Simulation summary

* InGaZnO₄ quenched into the amorphous state at 3 K ps⁻¹, O atom (bonded to 2 In and 1 Ga; to 2 In and 2 Ga without the defect; 3.22 Å from the defect) at an O vacancy (charge 0; the missing O was bonded to 1 In, 1 Ga and 2 Zn; nearest metals Zn at 1.4 Å, Zn at 1.7 Å, In at 2.3 Å, Ga at 2.7 Å and Ga at 3.1 Å): r2SCAN (remark: such values missed their lab check; a learned potential made the glass; includes a lasting rearrangement of the glass) NQCC C_Q for ¹⁷O 2.76 MHz, EFG asymmetry parameter η 0.83